Calculations on a metal with a share of the trapped electrons at an O vacancy holding one H (charge -1; with two electrons trapped on metals) in amorphous In-Ga oxide (In:Ga = 2:1) with LAK on r2SCAN geometries (remark: such values missed their lab check, which had only other elements; a learned potential made the glass; most sites may ionize in a larger cell; some sites aren't minima in HSE06; some sites include a lasting rearrangement of the glass; most sites are probably less stable than at charge +1) yield a size of the quadrupole coupling C_Q of ¹¹⁵In (mean over the 13 sites where it's bonded to 4 O) of 232 MHz and a size of the quadrupole coupling C_Q of ¹¹⁵In (mean over the 4 sites where it's bonded to 5 O) of 279 MHz.

Calculations on a metal with a share of the trapped electrons at an O vacancy (charge 0) in a-InGaZnO (In:Ga:Zn = 1:3:2) with r²SCAN (remark: such values missed their lab check, which had only other elements; a learned potential made the glass; some sites include a lasting rearrangement of the glass) yield a size of the quadrupole coupling C_Q of ¹¹⁵In (mean over 15 sites where that is In) of 287 MHz, a size of the quadrupole coupling C_Q of ¹¹⁵In (lowest of 15 sites where that is In) of 167 MHz, a size of the quadrupole coupling C_Q of ¹¹⁵In (highest of 15 sites where that is In) of 412 MHz, a scatter (1σ) of the size of the quadrupole coupling C_Q of ¹¹⁵In (over 15 sites where that is In) of 71 MHz, a size of the quadrupole coupling C_Q of ¹¹⁵In (mean over the 6 sites where it's bonded to 3 O) of 319 MHz and a size of the quadrupole coupling C_Q of ¹¹⁵In (mean over the 7 sites where it's bonded to 4 O) of 261 MHz.